Computed values

formula  space group  system  theory  remark  result
Ga3AlP4  P-43m  Si on Al's site, an ordered alloy  r2SCAN  -  Bader charge of the Si atom in charge state +1 2.03 e
cubic ordered ZnSe₀.₂₅S₀.₇₅  #215  Si incorporated on the Zn sublattice, ordered alloy  r2SCAN  -  Bader charge of the Si atom in charge state +2 2.56 e; Bader charge of the Si atom in charge state 0 0.96 e
β-Si3N4(0001) with 6.0 F and 6.0 NH per nm²  -  top Si atom (originally bonded to 3 N and 1 F) carrying 1 C2H5 (the surface has 1 F fewer), 1.50 nm² cell  r²SCAN+rVV10  -  atoms-in-molecules (AIM) Bader charge of Si 3.14 e; Σq_Bader over the ligands -0.70 e; outward shift of the Si atom 0.08 Å; minimum Si-surface bond length 1.71 Å; remaining back-bond count of the Si atom to the surface 3
rhombohedral yttrium oxide fluoride  -  Si interstitial defect  r2SCAN  this charge state isn't settled  Bader charge of the Si atom in charge state -4 -0.70 e